Computed values

When barium zirconium titanium oxide (Ba2ZrTiO6) [P4/mmm] (-1.5% [001] uniaxial strain, lateral dimensions fixed) is calculated with DFT-PBEsol, the energy relative to the unstrained cell is 3.419 meV/atom and the uniaxial stress, positive in tension is -5.259 GPa.
When MoVN2 [P4/mmm] (on the lattice of NbVN2) is calculated with WC, the magnetic moment is 0.11 μB per atom.